First-principles data

- gas-phase reaction Mo(CH2CHCH2)Cp(CO)2 + TiCl<sub>4</sub> ⟶ MoCpCl(CO)2 + Ti(CH<sub>2</sub>CHCH<sub>2</sub>)Cl<sub>3</sub>: r2SCAN-D4//ωB97X-D3(BJ) (remark: not checked against measurements) transition-state enthalpy at 298 K (relative to the separated reactants, singlet path, step 2 of 2) 159.3 kJ/mol
- the aqueous equilibrium [Co(C2H3O2)(H2O)5]²⁺ ⇌ [Co(C2H3O2)(OH)(H2O)4]⁺ + H⁺, ligand, in any protonation state: acetate: r2SCAN-D4/SMD//B3LYP-D4 with no outer waters and a literature proton hydration energy (remark: the same calculation in ωB97M-V/SMD missed its lab check; the method's mean absolute error on like measurements is 4.0 log units) pKa at 25 °C -1.8
- A-type La<sub>2</sub>O<sub>3</sub>, La-site Sr (Sr<sub>La</sub>), spin-polarized, total moment 1 μB at charge state 0 and 0 μB at charge state -1: HISS (remark: the same atoms are lower as another defect; such values missed their lab check) vertical emission energy if radiative (electron capture at charge 0) 3.70 eV
- Ru in P63/mmc, C-F pair (interstitial C and F off-centre on a vacant Ru site), 96-site supercell: r2SCAN meta-GGA C-F distance (in the most stable configuration found) 2.36 Å
- sphalerite-type ZnS(110) carrying one H<sub>2</sub>S per surface Zn atom, one in three dissociated to SH and H, reaction S-H* + SiH3(NiPr2) → S-SiH3* + HNiPr2 (first ligand exchange), 1.22 nm² simulation cell: transition-state theory on HSE06-D3(BJ)//r2SCAN+rVV10 (remark: r2SCAN+rVV10 missed its lab check on barriers; a barrierless path may exist; a lower path may exist; the products lie above the transition state; the reference surface relaxed to a lower form) log10 of the rate constant of crossing the barrier in s⁻¹ (from the adsorbed state, 100 °C) 6.4, log10 of the rate constant of crossing the barrier in s⁻¹ (from the adsorbed state, 200 °C) 7.6, log10 of the rate constant of crossing the barrier in s⁻¹ (from the adsorbed state, 300 °C) 8.4, log10 of the rate constant of crossing the barrier in s⁻¹ (from the adsorbed state, 400 °C) 8.9
- *CH<sub>3</sub>CCH<sub>2</sub>N(CH<sub>3</sub>)CH<sub>3</sub> → *N(CH<sub>3</sub>)<sub>2</sub> + *CH<sub>3</sub>CCH<sub>2</sub> on the Al-terminated (10-11) facet of Ni<sub>2</sub>Al<sub>3</sub>: optB88-vdW//rev-vdW-DF2 (remark: not checked against measurements) reaction energy (each species adsorbed separately) -0.62 eV
- bare (110)-oriented molybdenum surface, C atom (in C8H20N2Si; bonded to 2 H, N and C; C-N 1.46 Å, C-C 1.52 Å; one of 2 alike) of reacted SiH2(NEt2)2 (split into C8H21N2Si (on Mo) and H (on Mo)), adsorbate coverage of 0.65 per nm²: RPBE ΔSCF on r2SCAN+rVV10 geometries (remark: not checked against measurements; other products may be lower) core-level C 1s binding-energy shift (relative to C bonded to 2 H, N and C in gaseous SiH2(NEt2)2, after adding the adsorbate-free surface's work function) -0.99 eV
- diffusion of the interstitial N in bulk B20 CoSi: DFT (PBEsol) (remark: the same calculation in r2SCAN missed its lab check) migration barrier 0.98 eV
- bare m-HfO<sub>2</sub>(001) surface, O atom (bonded to 2 O) of intact adsorbed O3, adsorbate coverage of 0.95 per nm²: r2SCAN on r2SCAN+rVV10 geometries (remark: the surface is metastable, as it has a lower form; at best metastable, as a reacted form is lower; a bond of the surface opens) Bader charge of O (ground state) 0.02 e
- an O vacancy with added H and F near the interface of amorphous HfO2 on amorphous SiO2, 0.3 Å into the amorphous HfO2 from interface 1: r2SCAN meta-GGA (remark: one site in one model; this method missed its lab check) O-H bond length (charge state +2) 1.007 Å, harmonic O-H stretch wavenumber (charge state +2) 2925 cm-1, anharmonic O-H stretch wavenumber (charge state +2) 2500 cm-1, harmonic O-D stretch wavenumber (charge state +2) 2129 cm-1, anharmonic O-D stretch wavenumber (charge state +2) 1911 cm-1
- reaction Ir(CH2CHCHCH2)(Cp)* → Ir(cyclo[CCHCHCHCH])(CH2CHCHCH2)* + H* on Ir(111) precovered with 1.9 (Cp) per nm², periodic surface cell of 1.61 square nanometres: RPBE//rev-vdW-DF2 (remark: the layer has a lower arrangement that the search missed; the reactant is unbound in this method, so this means little) activation barrier from the adsorbed reactant 0.76 eV
- Ge, substitutional Au (Au<sub>Ge</sub>), at the measured lattice, charge 0, spin 1/2, about Cs symmetry, nucleus: Au with 4 Ge at 2.42 to 2.48 Å, part of the defect, 2.48 Å from the atom with the most spin: DD-PBE0 on HSE06 geometries (remark: transition-metal guests' couplings missed their lab check; sensitive to the k-mesh; rough, as it's sensitive to the k-mesh; the orbital term is left out, and may be large) isotropic ¹⁹⁷Au hyperfine coupling a -17.0 MHz, axial ¹⁹⁷Au hyperfine coupling b (A∥ = a + 2b) 11.1 MHz
- amorphous In-Ga mixed oxide with a molar In-to-Ga ratio of 3:1, 21 non-hydroxyl O atoms (those within 4 Å of the defect) at an O vacancy holding two H (charge +2; as one H on metal and a hydroxyl; the missing O was bonded to 2 In and 2 Ga; nearest metals Ga at 1.8 Å, In at 2.4 Å, Ga at 2.4 Å, In at 2.4 Å and Ga at 3.4 Å): r2SCAN meta-GGA (remark: not checked against measurements; a learned potential made the glass; without the cell's charged background, about 0.2 eV higher per unit of positive charge) mean initial-state O 1s binding-energy shift (relative to the same atoms without the defect) 0.08 eV
- 4H-SiC(0001), with one H on each top Si atom, reaction Si-H* + ZnEt2 → Si-ZnEt* + C2H6 (ligand exchange on a hydrogen-ended surface), computational cell spanning 0.98 nm^2: HSE06-D3(BJ)//r2SCAN+rVV10 with a ωB97M-V cluster correction (remark: not checked against measurements; on the hexagonally stacked one of this polytype's two terraces) adsorption energy before reaction (negative if bound) -0.52 eV, reaction energy (from the separated reactants to the separated products) -0.92 eV, reaction energy (from the separated reactants to the adsorbed products, before desorption) -1.16 eV, desorption energy of the gaseous product 0.24 eV
- monoclinic ZrO2 in P21/c, Ge on Zr's site next to interstitial O, charge +1, spin 1/2, about C1 symmetry, nucleus: Zr with 8 O at 2.05 to 2.84 Å, 2.84 Å from the atom with the most spin: PBEsol on HSE06 geometries (remark: the isotropic part lacks core polarization) axial ⁹¹Zr hyperfine coupling b (A∥ = a + 2b) 0.25 MHz
- gas-phase dissociation Ti(NMe2)3(SMe) → Ti(NMe2)2(SMe) + NMe2: PBE0-D3(BJ)//ωB97X-D3(BJ) (remark: not checked against measurements) bond dissociation energy at 0 K 3.28 eV
- Ga<sub>2</sub>O<sub>3</sub> (amorphous), Ga atom (bonded to 4 O; 3.76 Å from the defect) at an O vacancy holding two H (charge 0; as two H on metals; the missing O was bonded to 3 Ga; nearest metals Ga at 1.8 Å, Ga at 1.9 Å, Ga at 2.0 Å, Ga at 2.8 Å and Ga at 3.2 Å): r2SCAN meta-GGA (remark: not checked against measurements; a learned potential made the glass; with the core hole its sign may differ) initial-state Ga 1s binding-energy shift (relative to its element's mean in the defect-free film) 0.32 eV, initial-state Ga 1s binding-energy shift (relative to the same atom without the defect) 0.18 eV
- balanced reaction WO<sub>2</sub>Cl<sub>2</sub>(g) + 3 H<sub>2</sub>(g) ⟶ W(s) + 2 H<sub>2</sub>O(g) + 2 HCl(g): ωB97M-V with measured sublimation enthalpies (remark: this method missed its lab check) reaction enthalpy at 298 K -0.25 eV
- TiN in Fm-3m, Ga in solid solution, chemical potentials bounded by the elemental phases or spontaneous vacancy formation, competing compounds not considered: PBEsol on r2SCAN geometries (remark: not checked against measurements) equilibrium activation energy of diffusion as an interstitial, from its most stable site (Ti-rich) 8.47 eV, equilibrium activation energy of diffusion as an interstitial, from its most stable site (N-rich) 11.00 eV
- O* on Al/Co-terminated CoAl(110), 4.4 O/nm² adlayer (3 per cell), weakest-bound atom in its most stable position, in the presence of the other adatoms: rev-vdW-DF2 height of O above the clean surface's top atoms 1.05 Å, distance from O to the nearest Al 1.80 Å, distance from O to the nearest Co 1.89 Å, distance from O to the nearest other O of the layer 2.84 Å, Bader charge of O -1.43 e
- amorphous In-Ga mixed oxide with a molar In-to-Ga ratio of 2:1, H atom (neighbours Ga at 1.57 Å (which has 3 O); nearest O at 2.52 and 2.53 Å) at interstitial H (charge -1; as H on metal; nearest metals Ga at 1.6 Å, In at 2.5 Å, In at 2.8 Å, In at 3.0 Å and Ga at 3.2 Å): HSE06 on r2SCAN geometries (remark: such values missed their lab check, which had only other elements; a learned potential made the glass; usually not the lowest form at this charge) quadrupole coupling C_Q of ²H 0.071 MHz, field-gradient asymmetry η 0.12
- ordered AlSb<sub>0.5</sub>As<sub>0.5</sub> in P-4m2, Al-site Cr (Cr<sub>Al</sub>), alloy with ordered site occupancies: r2SCAN+rVV10 with HSE06 band edges (remark: spin-orbit coupling matters here, and is left out; less sure for a partly filled d or f shell; this method missed its lab check) transition level above valence band (+1/0) 0.17 eV, transition level below conduction band (+1/0) 1.16 eV, transition level above valence band (0/-1) 1.00 eV, transition level below conduction band (0/-1) 0.33 eV
- Ge–Ge bond scission in GeH<sub>2</sub>(OH)-GeH<sub>3</sub> (Ge cluster model) by aqueous HF<sub>2</sub>⁻ in the presence of NH<sub>4</sub>⁺, explicit solvation by 3 extra waters, 1 molar etchant in preassociated form, direct channel, not via an adduct: LC-ωPBE-D3(BJ)/SMD//B3LYP-D4 (remark: this method missed its lab check; the change with temperature is unreliable; ωB97M-V's barriers for Ge and SiGe are far above those from measured etch rates) log10 of the Eyring rate per bond in s⁻¹ (80 °C, 1 mol/L of preassociated etchant) -10.6
- bare (110) surface of RuAl, ordered monolayer of the sulfonic acid C4H10O3S (R-SO3H → RSO3* + ½ H2, R = butyl), surface density 3.99 molecules per nm², 1 in each cell: rev-vdW-DF2 (remark: not checked against measurements; r2SCAN+rVV10's magnetism here may be an artefact) reaction energy per molecule (from the uncoated surface and the gas, negative if favourable) -1.88 eV, reaction energy per area (from the uncoated surface and the gas, negative if favourable) -7.5 eV/nm², work function of the uncoated surface 4.96 eV